Within DFT-HSE06, P substituting for Se in a sheet of Sb2SeTe2 (25% P) (remark: doubtful: the k-mesh, or the interpolation on it, may be too coarse) is found to have a M$_{tot}$ per cell of 1 μB and a largest local spin magnetic moment μ$_{spin}$ of 0.102 μB.
A nitrogen dopant on an oxygen site (N$_\text{O}$) (site 3 of 4) in CuGaW$_2$O$_8$ (P2) (12.5% N) was studied in DFT-PBE, where its M$_{tot}$ per cell equals 1 μB and its largest local spin magnetic moment μ$_{spin}$ equals 0.676 μB.